{"formula": "tetragonal BaCu2GaGe", "sg": "P4/nmm", "xc": "r²SCAN", "V/N [Å3/atom]": 20}
{"formula": "rhombohedral Cs2KAg3As2", "sg": "R-3m", "xc": "r²SCAN+rVV10", "V/N [Å3/atom]": 31}